Calculated properties

Q: What does DFT-r2SCAN give for an In atom (bonded to 6 O; 3.77 Å from the defect) at interstitial H (charge -1; as H on metal; nearest metals Zn at 1.6 Å, Ga at 2.4 Å, Ga at 2.6 Å, Zn at 3.3 Å and Zn at 3.4 Å) in a-InGaZnO4 (cooling rate 270 K/ps) (remark: not checked against measurements; a learned potential made the glass; usually not the lowest form at this charge; includes a lasting rearrangement of the glass; without the cell's charged background, about 0.2 eV higher per unit of positive charge; with the core hole its sign may differ)?
A: The initial-state contribution to the In 1s binding energy shift from the average over In atoms in the defect-free film is -0.22 eV and the In 1s binding energy shift in the initial-state approximation, relative to the same atom without the defect is -0.04 eV.